Computed values

Crystal, Symmetry, Method, Remark, Maximum local magnetic moment [Bohr magnetons], Saturation magnetic polarisation Js [T], Fermi-level spin polarization magnitude [%], "Lowest energy among non-FM spin configurations, referenced to FM [meV per magnetic atom]"
Sc3Sn, P63/mmc, r2SCAN, -, 0.57, 0.30, 21, 24
La2Sb, I4/mmm, r²SCAN+rVV10, the magnetic order is undecided, 0.20, 0.10, 12, 3